Computed values

| crystal | space group | case | method | remark | result |
|---|---|---|---|---|---|
| CsCl-type ruthenium monoaluminide(110) | - | 10.5-Å-thick slab | PET-OMat-S (machine-learned potential) | - | γ<sub>surf</sub> 2.11 J/m^2 |
| α-zirconium | - | neutral interstitial carbon (C<sub>i</sub>), 36-atom host supercell | rSCAN | - | DOS within ~0.4 eV of E<sub>F</sub> 0.892 states/eV per atom |
| orthorhombic IrCo<sub>3</sub> | Cmmm | - | PBEsol | - | lattice parameter along the a axis 5.064 Å; lattice constant b 7.076 Å; length of lattice vector c 2.562 Å |
| TiGe2 | Immm | (010) surface, 5.3 Å film | optB86b-vdW | - | DOS within ~0.2 eV of E<sub>F</sub> 0.731 states/eV per atom |
| trigonal In<sub>2</sub>AlP<sub>2</sub>As | P3m1 | - | HSE06 | - | calculated largest energy gap near the Fermi level 1.473 eV; calculated energy gap between occupied and unoccupied states 1.473 eV |
| bulk Janus 3R-MoSSe | - | freestanding sheet, 4-layer-thick film | PET-OMAD-S+D3(BJ) (machine-learned potential) | - | cleavage energy 0.95 J/m^2 |
| orthorhombic Cd<sub>3</sub>SeS<sub>2</sub>(100) | Imm2 | 6.3-Å-thick slab | r2SCAN+D3(BJ) | doubtful: it includes the strain energy of another functional's geometry | γ<sub>surf</sub> 0.57 J/m^2 |
| WMo3S6Te2 | Pm | - | LDA | - | calculated band gap 0.25 eV |
| trigonal Tl<sub>2</sub>TiF<sub>6</sub> | P-3m1 | - | PET-MAD-S 1.6 (machine-learned potential) | - | formation enthalpy -3.04 eV atom⁻¹ |
| orthorhombic In<sub>2</sub>Al<sub>2</sub>As<sub>3</sub>Sb | Pmm2 | - | LDA | - | formation enthalpy -0.25 eV atom⁻¹ |
| orthorhombic GeSiO<sub>4</sub> | C222<sub>1</sub> | neutral missing silicon atom (VSi), 24 atoms per supercell, pure elements as reference | PBE+D3(BJ) | - | ΔE<sub>f</sub> 13.78 eV |
| monoclinic Hf<sub>2</sub>TiMoC<sub>4</sub> | C2/m | - | PET-OMat-S (machine-learned potential) | without LO-TO splitting | highest phonon wavenumber at q = 0 (without LO–TO splitting) 697 cm^-1 |